Calculated properties

Crystal	Space group	Case	Method	Remark	Result	lab value
HfSSe	P3m1	+4.5% shear strain between [0001] and [1-100]	r²SCAN+rVV10	-	calculated minimum direct band gap 1.905 eV	-
CoAu2AgSn4	P2/m	+0.5% uniaxial strain along [010]	DFT (PBEsol)	-	longest Ag bond length in the first coordination shell 2.825 Å; average strain perpendicular to the loading direction -0.183 %	-
CoCu3AgCd3	P4mm	-	PET-OMat-S (machine-learned potential)	not the ground state	V/N 15.7 A^3/atom	-
tetragonal zirconium oxysulfide	P4/nmm	-3.6% biaxial strain in the (110) plane	DFT (r2SCAN)	-	calculated minimum direct band gap 1.084 eV	-
CaCu5-type LaCo<sub>5</sub>	-	+1% uniaxial strain along [1-100], other dimensions held	DFT (PBEsol)	-	calculated energy band gap 0.00 eV	-
Zn<sub>4</sub>HfSiO<sub>8</sub>	I-4	-	MACE-MPA-0 (machine-learned potential)	-	minimum optical phonon frequency ω<sub>min</sub> at the Γ point (imaginary modes negative) 72.08 cm⁻¹	-
Sc2BiTiO6	R32, rhombohedral	in the TiYSc2O6 lattice	DFT (PBE)	-	net magnetic moment μ 0.08 Bohr magnetons per atom	-
PdNiGeSi	Pmc2<sub>1</sub>	+2.4% uniaxial strain along [100], other dimensions held	DFT (PBE)	-	density of electronic states g(E) within roughly 0.2 eV on either side of the Fermi level 0.249 states/eV per atom	-
magnesium tin nitride (MgSnN<sub>2</sub>)	R3m	-	PET-MAD-S 1.6 (machine-learned potential)	-	elastic tensor component C<sub>44</sub> 52.67 GPa; Poisson's ratio ν<sub>H</sub> in the Hill approximation 0.281; longitudinal sound velocity v<sub>l</sub> (polycrystalline) 6.475 km/s; polycrystalline transverse sound velocity 3.571 km/s; θ<sub>D</sub> from the mean sound velocity 490.3 K	-
Sn2GeSeTe2	P-3m1	+0.8% biaxial strain in the (0001) plane	BLYP	-	calculated minimum direct band gap 0.401 eV	-
HgPNI<sub>2</sub>	Amm2	at 2 GPa	rev-vdW-DF2	-	harmonic average of the effective mass of holes over crystal directions 0.819 mₑ	-
InBP<sub>2</sub>	P3m1	-	DFT (PBEsol)	-	formation enthalpy 0.15 eV per atom	-
PbCl2-type thorium disulfide	Pnma	-	SevenNet-0 (machine-learned potential)	without LO-TO splitting	ω<sub>max</sub>(Γ) 306 cm⁻¹	-
zinc-blende AlP	F-43m	+3% uniaxial strain along [001]	LAK	-	V/N 21.0 A^3/atom	-
Cr2NbMoN4	P3m1	-	vdW-DF-C09	-	density of electronic states g(E) within roughly 0.2 eV on either side of the Fermi level 0.477 states/eV per atom	-
zinc-blende mercury selenide	F-43m	+0.75% biaxial strain in the (001) plane	DFT-LDA	-	minimum optical phonon frequency ω<sub>min</sub> at the Γ point (imaginary modes negative) 129.0 cm⁻¹	-
InAuS<sub>3</sub>	C2/c	-2.4% biaxial strain in the (100) plane	HSE06@PBE	-	calculated energy band gap 1.32 eV	-
InSbSe2Te	R3m	-	PBE0	doubtful: the step to a band edge, which was taken from another method's bands, may not hold here	calculated minimum direct band gap 0.998 eV	-
ordered InGa<sub>0.5</sub>Al<sub>0.5</sub>O<sub>3</sub>	P-6m2	-	vdW-DF-C09	-	harmonic average of the effective mass of holes over crystal directions 1.803 mₑ	-
WIr	P4/mmm	-	PBE+SOC	-	density of electronic states g(E) within roughly 0.2 eV on either side of the Fermi level 0.478 states/eV per atom; mean Fermi speed 7.238 10⁵ m/s	-
SrPbZrSnO6	I-4	-	DFT (PBE)	-	calculated minimum direct band gap 3.302 eV	-
MgSnZnO<sub>3</sub>	P4mm	-	rev-vdW-DF2	-	lattice parameter along the a axis 3.923 Å; unit-cell parameter c 12.74 Å; mass per unit volume 4.341 g cm⁻³; average distance from each atom to its closest neighbor 2.047 Å	-
willemite-II silicon nitride	-	at 8 GPa	PBE0@PBE	-	calculated energy band gap 6.29 eV	Si3N4 (amorphous) at ambient pressure: band gap = 5.0 eV (298 K)
ZrTiO4	Cmmm	+1% biaxial strain in the (001) plane	DFT (r2SCAN)	doubtful	CBM effective mass 0.93 mₑ	-